DFT results

[G0W0@r2SCAN] InAl2N3 [P6_3mc, #186]: computed difference between the direct and fundamental G0W0 band gaps without excitonic effects = 0.00 eV
[HSE06 hybrid DFT] MgGa2SnN4 [I-42m, #121]: aa component of the lattice thermal conductivity tensor at 300 K (phonon Boltzmann equation, DFT-HSE06) = 69.64 W/(m K), HSE06 phonon thermal conductivity in the b direction at 300 K from Boltzmann transport theory = 69.64 W/(m K), HSE06 lattice thermal conductivity κ_lat in the c direction at 300 K from the phonon Boltzmann equation = 72.67 W/(m K), phonon mean-free-path at a normalised accumulated thermal conductivity of 0.5 at 300 K (Peierls–Boltzmann equation, HSE06) = 337.6 nm, direction-averaged LTC in the isotopically pure limit at 300 K (phonon BTE at the HSE06 level) = 78.39 W/(m K), τ_4ph⁻¹/τ_tot⁻¹ for heat-carrying phonons at T = 300 K (HSE06, Boltzmann equation) = 2.3 %
[r2SCAN meta-GGA] BiMn2O6 [P-31m, #162]: atomic volume = 11.1 Å³ per atom
[r2SCAN meta-GGA] Hf3MoC4 [R-3m, #166]: current spin polarisation (positive for majority spin) = 0.00 %, ħω_p (minimum over directions) = 2.81 eV, largest plasma energy ħω_p along any direction = 2.85 eV, ρ0λ = 28.8 10⁻¹⁶ Ω m², resistivity times electron mean free path along the axis where the product is smallest = 27.3 10⁻¹⁶ Ω m², ρλ along the worst axis = 32.3 10⁻¹⁶ Ω m²
[r2SCAN meta-GGA] CaAs2O6 [P4_2/mnm, #136]: atomic volume = 10.6 Å³ per atom
[r2SCAN+rVV10] BiSb2S3 [P-3m1, #164]: modulus of rigidity = 20 GPa, E = 51 GPa
[HSE06 with spin-orbit coupling where it matters, at 300 K] RbPSe3 [P3_121, #152]: HSE06 hole DOS mass = 4.89 m₀
[r2SCAN's bands fitted to HSE06's (with spin-orbit coupling)] TeSe5 [C2]: Eg used (HSE06+SOC) = 1.28 eV